DFT results

formula; system; theory; remark; Zn 1s XPS binding energy shift (initial-state approximation) referenced to the mean of all Zn sites in the defect-free film [eV]; Zn 1s BE shift (initial state only, same atom, defective minus pristine) [eV]
a-Ga-Zn-O (cation ratio Ga:Zn = 1:2); "Zn atom (neighbours O at 1.97, 2.02 and 2.03 Å; H at 1.62 Å; nearest metal Zn at 2.72 Å; 1.62 Å from the defect) at an O vacancy with one H 2.8 Å away (charge -1; as H on metal; the missing O was bonded to 3 Ga; the metals nearest to the vacant site are Ga at 1.5 Å, Ga at 1.6 Å, Ga at 2.5 Å, Zn at 3.3 Å and Zn at 3.7 Å)"; r2SCAN; "not checked against measurements; a learned potential made the glass; metals trap two of the electrons, and in HSE06 such forms are almost never as stable as charge +1; without the cell's charged background, about 0.2 eV higher per unit of positive charge; with the core hole its sign may differ"; -0.01; -0.94
amorphous In-Zn oxide (In:Zn = 1:2); "Zn atom (bonded to 4 O; 2.38 Å from the defect) at an O vacancy (charge 0; the missing O was bonded to 4 Zn; nearest metals Zn at 1.6 Å, Zn at 1.7 Å, Zn at 1.8 Å, Zn at 2.4 Å and Zn at 3.4 Å)"; r2SCAN; "not checked against measurements; a learned potential made the glass; with the core hole its sign may differ"; 0.06; 0.18
a-Ga-Zn-O (cation ratio Ga:Zn = 1:5); "Zn atom (bonded to 4 O; 3.61 Å from the defect) at an O vacancy (charge 0; the missing O was bonded to 1 Ga and 2 Zn; nearest metals Ga at 1.5 Å, Zn at 1.5 Å, Zn at 2.2 Å, Zn at 3.2 Å and Zn at 3.6 Å)"; r2SCAN; "not checked against measurements; a learned potential made the glass; with the core hole its sign may differ"; 0.07; 0.09
a-In-Zn-O (cation ratio In:Zn = 1:5); "Zn atom (bonded to 4 O; 3.08 Å from the defect) at an O vacancy with one H 4.0 Å away (charge -1; as H on metal; the missing O was bonded to 4 Zn; the metals nearest to the vacant site are In at 1.9 Å, Zn at 2.0 Å, Zn at 2.0 Å, Zn at 2.0 Å and In at 3.2 Å)"; r2SCAN; "not checked against measurements; a learned potential made the glass; it may ionize in a larger cell; metals trap two of the electrons, and in HSE06 such forms are almost never as stable as charge +1; without the cell's charged background, about 0.2 eV higher per unit of positive charge; with the core hole its sign may differ"; 0.14; 0.25
a-Ga-Zn-O (cation ratio Ga:Zn = 1:1); "Zn atom (bonded to 6 O; 3.81 Å from the defect) at an O vacancy (charge 0; the missing O was bonded to 2 Ga and 2 Zn; nearest metals Ga at 1.2 Å, Ga at 1.6 Å, Zn at 2.4 Å, Zn at 2.4 Å and Zn at 3.4 Å)"; r2SCAN; "not checked against measurements; a learned potential made the glass; with the core hole its sign may differ"; -0.59; 0.04
amorphous InGaZnO4 (cooled at 3 K/ps); "Zn atom (bonded to 4 O; 3.70 Å from the defect) at an O vacancy (charge +2; the missing O was bonded to 1 Ga and 2 Zn; nearest metals Zn at 2.2 Å, Ga at 2.7 Å, Zn at 2.8 Å, Zn at 3.0 Å and Ga at 3.5 Å)"; r2SCAN; "not checked against measurements; a learned potential made the glass; includes a lasting rearrangement of the glass; without the cell's charged background, about 0.2 eV higher per unit of positive charge; with the core hole its sign may differ"; 0.28; 0.28
amorphous In-Ga-Zn oxide (In:Ga:Zn = 1:4:1); "Zn atom (bonded to 5 O; 2.54 Å from the defect) at interstitial H (charge +1; as a hydroxyl; nearest metals Zn at 2.5 Å, Ga at 2.5 Å, Ga at 2.6 Å, Zn at 2.6 Å and Ga at 2.7 Å)"; r2SCAN; "not checked against measurements; a learned potential made the glass; without the cell's charged background, about 0.2 eV higher per unit of positive charge; with the core hole its sign may differ"; -0.10; 0.32
amorphous phase of In-Ga-Zn-O with 2:1:3 cation stoichiometry; "Zn atom (bonded to 4 O; 3.24 Å from the defect) at an O vacancy holding one H (charge -1; as H on metal; the missing O was bonded to 1 In, 1 Ga and 1 Zn; nearest metals Zn at 1.7 Å, Ga at 1.7 Å, In at 2.3 Å, In at 2.8 Å and Zn at 3.2 Å)"; r2SCAN; "not checked against measurements; a learned potential made the glass; it may ionize in a larger cell; metals trap two of the electrons, and in HSE06 such forms are almost never as stable as charge +1; without the cell's charged background, about 0.2 eV higher per unit of positive charge; with the core hole its sign may differ"; -0.14; -0.13
a-In-Zn-O (cation ratio In:Zn = 1:1); "Zn atom (bonded to 5 O; 3.96 Å from the defect) at an O vacancy with one H 2.3 Å away (charge -1; as H on metal; the missing O was bonded to 1 In and 3 Zn; the metals nearest to the vacant site are In at 1.5 Å, Zn at 1.7 Å, Zn at 1.9 Å, Zn at 2.4 Å and Zn at 3.4 Å)"; r2SCAN; "not checked against measurements; a learned potential made the glass; it may ionize in a larger cell; metals trap two of the electrons, and in HSE06 such forms are almost never as stable as charge +1; without the cell's charged background, about 0.2 eV higher per unit of positive charge; with the core hole its sign may differ"; 0.01; 0.28
a-In-Zn-O (cation ratio In:Zn = 1:3); "Zn atom (bonded to 4 O; 3.48 Å from the defect) at an O vacancy with one H 4.1 Å away (charge -1; as H on metal; the missing O was bonded to 1 In and 3 Zn; the metals nearest to the vacant site are In at 1.4 Å, Zn at 1.8 Å, Zn at 2.1 Å, Zn at 2.7 Å and Zn at 3.3 Å)"; r2SCAN; "not checked against measurements; a learned potential made the glass; it may ionize in a larger cell; metals trap two of the electrons, and in HSE06 such forms are almost never as stable as charge +1; without the cell's charged background, about 0.2 eV higher per unit of positive charge; with the core hole its sign may differ"; 0.03; -0.10
a-In-Zn-O (cation ratio In:Zn = 2:1); "Zn atom (bonded to 4 O; 2.87 Å from the defect) at interstitial H (charge -1; as a hydroxyl; nearest metals Zn at 2.4 Å, In at 2.5 Å, Zn at 2.8 Å, Zn at 2.8 Å and Zn at 2.9 Å)"; r2SCAN; "not checked against measurements; a learned potential made the glass; it may ionize in a larger cell; metals trap two of the electrons, and in HSE06 such forms are almost never as stable as charge +1; includes a lasting rearrangement of the glass; without the cell's charged background, about 0.2 eV higher per unit of positive charge; with the core hole its sign may differ"; 0.22; 0.06
amorphous phase of In-Ga-Zn-O with 4:1:1 cation stoichiometry; "Zn atom (bonded to 4 O; 3.85 Å from the defect) at an O vacancy holding one H (charge +1; as H on metal; the missing O was bonded to 3 In and 1 Zn; nearest metals In at 2.2 Å, In at 2.3 Å, Zn at 2.5 Å, In at 2.6 Å and Ga at 3.3 Å)"; r2SCAN; "not checked against measurements; a learned potential made the glass; without the cell's charged background, about 0.2 eV higher per unit of positive charge; with the core hole its sign may differ"; 0.23; 0.24